According to HSE, LuLaO₂ (112̄0) (R3̄m, No. 166) (6.7 Å thick film) has a calculated Eg of 0.00 eV.